* vacuum-separated ZrO2 (001) slab containing 6 cation layers and constructed from the monoclinic structure (space group P21/c), p(2×1), clean surfaces, 2 Lu on Zr sites plus 1 O vacancy per 54 Å², dopants one cation layer below the surface: PBEsol on r²SCAN+rVV10 geometries (remark: the same calculation in r2SCAN+rVV10 missed its lab check; includes a move of the O vacancy to the surface; the doped film is only metastable with the dopants in the middle) segregation energy from the film's middle (negative if favorable) -0.383 eV per Lu